Task: estimate the ωB97X-D3(BJ) result for gaseous MoCl(NCMe)2⁺ (quintet, cation of: bis(acetonitrile)chloromolybdenum).
Answer: Mo-Cl distance 2.272 Å, shortest Mo-N distance (center to ligand) 2.087 Å, longest Mo-N distance (center to ligand) 2.159 Å, smallest Cl-Mo-N angle 110 degrees, largest Cl-Mo-N angle 158 degrees and N-Mo-N angle 92 degrees

Task: estimate the ωB97X-D3(BJ) result for the exchange reaction MoCl4(g) + AlH(CH3)2(g) → MoHCl3(g) + Al(CH3)2Cl(g).
Answer: Mo-Cl distance (reacting bond in the first reactant) 2.22 Å, Mo-Cl Mayer bond order (reacting bond in the first reactant) 1.12, Hirshfeld charge on the Mo in the first reactant 0.61 e, Al-H distance (reacting bond in the second reactant) 1.59 Å, Al-H Mayer bond order (reacting bond in the second reactant) 0.94 and Hirshfeld charge on the Al in the second reactant 0.55 e

Task: estimate the ωB97X-D3(BJ) result for the transition state of the gas-phase ligand exchange MoOCl4 + Al(CH3)3 → MoO(CH3)Cl3 + Al(CH3)2Cl (singlet path, step 2 of 2).
Answer: Mo-Cl distance (bond that the reaction breaks) 2.80 Å, Mo-Cl Mayer bond order (bond that the reaction breaks) 0.40, Al-C distance (bond that the reaction breaks) 2.33 Å, Al-C Mayer bond order (bond that the reaction breaks) 0.26, Mo-C distance (bond that the reaction forms) 2.26 Å and Mo-C Mayer bond order (bond that the reaction forms) 0.89

Q: What does ωB97X-D3(BJ) give for the pre-reactive complex for gas-phase ligand exchange between MoCl4 and SiH2Cl2 to form MoHCl3 and SiHCl3 (triplet)?
A: The Mo-Cl distance (bond that the reaction breaks) is 2.25 Å, the Mo-Cl Mayer bond order (bond that the reaction breaks) is 1.03, the Si-H distance (bond that the reaction breaks) is 1.47 Å, the Si-H Mayer bond order (bond that the reaction breaks) is 0.95, the Mo-H distance (bond that the reaction forms) is 3.51 Å and the Mo-H Mayer bond order (bond that the reaction forms) is 0.00.

Q: What does ωB97X-D3(BJ) give for the gas-phase ligand exchange MoCl4 + AlH3 → MoHCl3 + AlH2Cl?
A: The Mo-Cl distance (reacting bond in the first reactant) is 2.22 Å, the Mo-Cl Mayer bond order (reacting bond in the first reactant) is 1.12, the Hirshfeld charge on the Mo in the first reactant is 0.61 e, the Al-H distance (reacting bond in the second reactant) is 1.59 Å, the Al-H Mayer bond order (reacting bond in the second reactant) is 0.95 and the Hirshfeld charge on the Al in the second reactant is 0.49 e.

Task: estimate the PBE0-D3(BJ) result for gaseous MoCl2(NH2)3.
Answer: Mo-Cl distance (centre to ligand) 2.335 Å, shortest Mo-N distance (centre to ligand) 1.885 Å, longest Mo-N distance (centre to ligand) 1.927 Å, intrinsic atomic orbital charge on the central Mo 1.44 e and Bader charge on the central Mo 2.25 e

Q: What does ωB97X-D3(BJ) give for gaseous MoCl(OMe)⁺ (quartet, cation of: chloro(methoxo)molybdenum)?
A: The Mo-Cl distance is 2.189 Å, the Mo-O distance is 1.765 Å and the Cl-Mo-O angle is 141 degrees.

Task: estimate the ωB97X-D3(BJ) result for the gas-phase reaction MoO2Cl2 + C6H5OH → MoO2(OC6H5)Cl + HCl (second reactant: a molecular model of a phenolic hydroxyl; surface modeled: an oxidised carbon mask, or a resist).
Answer: Mo-Cl distance (reacting bond in the first reactant) 2.24 Å, Mo-Cl Mayer bond order (reacting bond in the first reactant) 1.00, Hirshfeld charge on the Mo in the first reactant 0.89 e, H-O distance (reacting bond in the second reactant) 0.96 Å and H-O Mayer bond order (reacting bond in the second reactant) 0.96

Q: What does ωB97X-D3(BJ) give for the gas-phase TS connecting the reactants MoOCl4 and Si(OH)(OSiH3)3 with the products MoO(OH)Cl3 and SiCl(OSiH3)3 (singlet path; second reactant: a molecular model of a lone silanol; surface modeled: silica)?
A: The Mo-Cl distance (breaking bond) is 2.63 Å, the Mo-Cl Mayer bond order (breaking bond) is 0.53, the Si-O distance (breaking bond) is 1.85 Å, the Si-O Mayer bond order (breaking bond) is 0.71, the Mo-O distance (forming bond) is 2.04 Å and the Mo-O Mayer bond order (forming bond) is 0.53.

Task: estimate the ωB97X-D3(BJ) result for the TS for the gas-phase reaction of MoOCl4 with cyclo[OSiH2OSiH2OSiH2] to give MoO(OSiH2OSiH2OSiH2Cl)Cl3 (singlet path; second reactant: a molecular model of a siloxane ring of three Si; surface modeled: silica).
Answer: Mo-Cl distance (breaking bond) 2.63 Å, Mo-Cl Mayer bond order (breaking bond) 0.54, Si-O distance (breaking bond) 1.97 Å, Si-O Mayer bond order (breaking bond) 0.47, Mo-O distance (forming bond) 2.00 Å and Mo-O Mayer bond order (forming bond) 0.52

Task: estimate the PBE0-D3(BJ) result for gaseous MoCl4(NCMe)2 (NCMe: acetonitrile).
Answer: Mo-Cl distance (centre to ligand) 2.331 Å, Mo-N distance (centre to ligand) 2.105 Å, intrinsic atomic orbital charge on the central Mo 1.22 e and Bader charge on the central Mo 2.09 e

Task: estimate the ωB97X-D3(BJ) result for the protolytic elimination of HCl from MoCl5 + HI to form MoCl4I in the gas phase.
Answer: Mo-Cl distance (reacting bond in the first reactant) 2.28 Å, Mo-Cl Mayer bond order (reacting bond in the first reactant) 1.13, Hirshfeld charge on the Mo in the first reactant 0.65 e, H-I distance (reacting bond in the second reactant) 1.61 Å and H-I Mayer bond order (reacting bond in the second reactant) 0.99